Simulation summary

| formula | symmetry | method | remark | result |
|---|---|---|---|---|
| tetragonal NaSc₆Bi₃ intermetallic | P4mm | r²SCAN+rVV10 | the magnetic order is undecided | net spin moment 0.00 μB/atom |
| tetragonal cesium rubidium potassium germanide CsRbK₂Ge₉ | I4mm | r²SCANh | - | formation energy from the elements -0.13 eV atom⁻¹ |